Computed values

crystal	system	method	remark	thermochemical threshold energy at 0 K [eV]
the gas-phase dissociative electron attachment e⁻ + Co(CO)(NO)(py) → Co(CO)(py) + NO⁻	py: pyridine	B2GP-PLYP-D3(BJ)//ωB97X-D3(BJ)	not checked against measurements; spin-contaminated; an electronic state is unsure	1.41
gas-phase dissociative ionization e⁻ + MnCp(CO)2(NCMe) → MnCp(CO)2 + MeCN⁺ + 2 e⁻	NCMe: acetonitrile	B2GP-PLYP-D3(BJ)//ωB97X-D3(BJ)	not checked against measurements; the double hybrid and the other functionals disagree; a ground state's spin is unsure; spin-contaminated	14.12